Calculated properties

With PBEsol+D3(BJ), we obtain for Ca1 O6 Te1 Zn2 (No. 146) an effective mass of electrons of 0.30 mₑ. Calculations on Mg1 O4 Sn1 Zn2 (No. 8) with SG4 yield an effective mass of electrons of 0.60 mₑ. With rev-vdW-DF2, we obtain for Ga1 Pt2 Sb1 Ti2 (No. 122) (remark: doubtful) an effective mass of electrons of 0.62 mₑ. Calculations on NaLiMn2Cl6 (R3) with DFT (PBEsol) (remark: doubtful) yield an effective mass of electrons of 5.55 mₑ. Calculations on ordered Sr2Mg0.5Zn0.5Sb2 (No. 8) with DFT (PBEsol) yield an effective mass of electrons of 0.28 mₑ. Calculations on Ga2 Se4 Te1 (No. 12) with r²SCAN+D3(BJ) yield an effective mass of electrons of 0.38 mₑ. Calculations on Ag2 Sr1 Te2 (No. 139) with HSE06 hybrid DFT yield an effective mass of electrons of 0.23 mₑ. Calculations on Cu1 Ga1 S4 Zn2 (No. 121) with HSE12s yield an effective mass of electrons of 0.20 mₑ.